Simulation summary

We ran r2SCAN meta-GGA on an O atom (neighbours Zn at 1.95 Å (which has 3 O), Zn at 1.95 Å (4 O), Zn at 1.96 Å (4 O), Zn at 2.18 Å (5 O); 3.51 Å from the defect) at an O vacancy (charge +1; the missing O was bonded to 4 Zn; nearest metals Zn at 2.0 Å, Zn at 2.1 Å, Zn at 2.2 Å, Zn at 3.2 Å and Zn at 3.3 Å) in amorphous indium gallium zinc oxide with an atomic ratio of In:Ga:Zn = 1:1:4 (remark: a learned potential made the glass; this form is never the stable one in HSE06) and found that its s-like net spin within the atom's PAW radius is 0.004 electrons and its p-projected spin density integrated over the atomic PAW sphere is 0.042 electrons. We ran transition-state theory on rev-vdW-DF2//r2SCAN+rVV10 on MoCl5 adsorbed on a full inhibitor layer of C6H6 (bound by C6H6 → C6H5* + ½ H2; 2.7 per nm²) on bare W(110) (1.48 nm² cell, gas at 10 Pa) (remark: not checked against measurements; each molecule is taken to wait as the bound ion; it binds more strongly between the inhibitors; the adsorbed precursor is ionized, so this holds only at about one per cell; with estimated vibrations) and found that its log10 θ_mol,eq (fractional, non-reactive) at 400 °C is -3.0.